With DFT-r2SCAN, we obtain for a (010) slab of orthorhombic Sc4Te3 (Cmmm, orthorhombic) a surface energy γ of 0.20 J m-2.
With DFT-r2SCAN, we obtain for Ti3TaGe2C2 (P3m1) a volumetric mass density of 7.61 g/cm^3, an energy relative to the most stable decomposition products of 6 meV/atom, an energy of cohesion of 6.43 eV per atom and a DOS at the Fermi level of 0.40 per eV per atom.